{"compound": "U2Fe2Sn", "space_group": "P4/mbm", "method": "r²SCAN", "net magnetic moment [μB per atom]": 0.24}
{"compound": "FeSc4I4", "space_group": "Ibam", "method": "r²SCAN+rVV10", "binding energy of chains [meV/Å]": 191, "binding energy of chains without the dispersion term [meV/Å]": 30}
{"compound": "MgPt(CN)2", "space_group": "R-3m, #166", "method": "HSE06", "calculated band gap [eV]": 0.00}
{"compound": "LuBiF6", "space_group": "P-6m2, #187", "method": "HSE06", "net magnetic moment [μB per atom]": 0.00}